ferroelectric orthorhombic hafnium dioxide, Hf monovacancy adjacent to F incorporated on the O sublattice (VHf–FO) / HSE (remark: F_O–v_Hf(-5) may not be converged; F_O–v_Hf can rearrange into a lower defect) / metastable (4-/5-) charge transition level above the VBM: 5.94 eV / metastable (4-/5-) charge transition level below the CBM: 0.15 eV